DFT results

Q: What does GGA-PBEsol give for In4GaAlSb6 (P3m1, No. 156)?
A: The enthalpy of formation is -0.06 eV atom⁻¹.